DFT results

orthorhombic Sn2Cu3Ni3 in Amm2
functional: PBEsol
a-axis lattice constant: 4.246 angstrom
b-axis length: 5.356 angstrom
lattice parameter c: 9.186 angstrom
ρ: 9.605 g cm⁻³
mean nearest-neighbor separation: 2.542 angstrom
shortest Sn–neighbor distance in the first coordination shell: 2.609 angstrom

monoclinic SnGe3Se2Te2 in Pm
functional: HSE06@PBE
calculated smallest valence-to-conduction band gap at the same k-point: 0.947 eV

tetragonal Ti2PbSrO6 in P4/mmm, (001) plane strained biaxially by +2.25%, remaining dimensions unchanged
functional: PBEsol
remark: doubtful
reciprocal of the direction-averaged inverse hole effective mass: 1.642 mₑ

tetragonal yttrium tantalate in P-4m2, at a pressure of 4 GPa
functional: PBE0@PBE
calculated bandgap energy: 5.04 eV
lab value: YTaO4 (phase not stated) at ambient pressure: optical gap 5.1 eV (absorbance spectrum)